Calculated properties

Task: estimate the DFT-PBE result for Zr₂Fe₃Ge (No. 194).
Answer: net moment 0.66 μB/atom